Computed values

Calculations on P-31m BaSb2O6(10-12) on Fm-3m KF(100) with r2SCAN+rVV10 with HSE06 band edges yield a valence-band offset (BaSb2O6 minus KF) of 1.41 eV and a conduction-band offset (BaSb2O6 minus KF) of -2.12 eV.
With r2SCAN+rVV10, we obtain for a cubic ScPdSb (110)/tetragonal CuGaS2 (110) junction a work of interfacial separation of 1.15 J/m², a shortest nearest-neighbour distance across the interface of 2.40 Å and an interfacial dipole energy of -0.840 eV.